Calculated properties

Calculations on tetrakis(dimethylamido)molybdenum adsorbed on OH-terminated amorphous Al₂O₃ (7.2 OH nm⁻²) (supercell area of 1.11 nm²) with ωB97M-V//r²SCAN+rVV10 (remark: not checked against measurements; a lower, reacted state exists; a structure isn't fully relaxed; one patch of a glass that a learned potential made; the slab has a lower form) yield a molecular adsorption energy (negative if bound) of -1.65 eV.